Q: What does DFT (PBEsol) give for Rb2MoI4Br2 (I4/mmm, #139)?
A: The enthalpy of formation is -1.06 eV per atom.

Q: What does HSE06 hybrid DFT give for Ca2La4Hf2ON (I4/mmm, #139)?
A: The lowest q = 0 optical phonon frequency ν_opt (minus sign if imaginary) is -27.20 cm-1.

Q: What does HISS give for NbAu (P4/mmm, #123)?
A: The average volume per atom is 17.2 A^3/atom.

Task: estimate the HSE06 hybrid DFT result for TaAg (P4/mmm, #123).
Answer: enthalpy of formation 0.45 eV per atom